Q: What does harmonic transition-state theory on RPBE//rev-vdW-DF2 give for (CH3)2NNH2(ads) → CH3N(CH2)NH2(ads) + H(ads) on Ir(111) at a PF3 precoverage of 2.9 nm⁻² (1.03 nm² cell) (remark: may be too fast, as any rise to the separated fragments isn't counted)?
A: The log10(kf/s⁻¹) at 200 °C is 2.8, the log10(kf/s⁻¹) at 300 °C is 4.5 and the log10(kf/s⁻¹) at 400 °C is 5.8.

Q: What does r2SCAN give for RuSi (Pm-3m) (under a constant hydrostatic tension of 2 GPa, in tension along [100], other stresses relaxed, stress and strain counted from the hydrostatic state)?
A: The separation of the neighboring ruthenium atoms pulled apart most under tensile loading to 0% strain is 2.920 Å, the separation of the neighboring ruthenium atoms pulled apart most under tensile loading to 1% strain is 2.950 Å, the separation of the neighboring ruthenium atoms pulled apart most under tensile loading to 2.5% strain is 2.993 Å, the separation of the neighboring ruthenium atoms pulled apart most under tensile loading to 5% strain is 3.066 Å and the separation of the neighboring ruthenium atoms pulled apart most under tensile loading to 7.5% strain is 3.139 Å.